DFT results

| formula | space group | theory | result |
|---|---|---|---|
| orthorhombic EuLiAs | Pnma, No. 62 | r²SCAN+U | asymptotic Curie temperature 15 K |
| cubic AlIrNiTa | F-43m, No. 216 | DFT (r2SCAN) | asymptotic Curie temperature 165 K |
| monoclinic Cd2Eu2As3 | C2/m, No. 12 | r²SCAN+U | asymptotic Curie temperature 8.6 K |
| orthorhombic NiCu3O6 | Cmmm, No. 65 | DFT (r2SCAN) | asymptotic Curie temperature 40 K |
| tetragonal GaVIr2 | I4/mmm, No. 139 | DFT (r2SCAN) | asymptotic Curie temperature 19 K |
| cubic Co3Si | Pm-3m, No. 221 | DFT (r2SCAN) | asymptotic Curie temperature 751 K |
| MnCo | Imma | DFT (r2SCAN) | asymptotic Curie temperature 605 K |
| orthorhombic Fe2Sc3Si3 | Cmcm, No. 63 | DFT (r2SCAN) | asymptotic Curie temperature -332 K |
| Ag2TaV2S6 | P-1 | DFT (r2SCAN) | asymptotic Curie temperature -43 K |
| orthorhombic MgEuBaAs2 | Cmc2_1, No. 36 | r²SCAN+U | asymptotic Curie temperature 3.6 K |
| Fe2B2O5 | P-1 | r²SCAN+U | asymptotic Curie temperature 13 K; speed of the fastest magnons 1.4 km s⁻¹; slowest magnon speed 0.98 km s⁻¹ |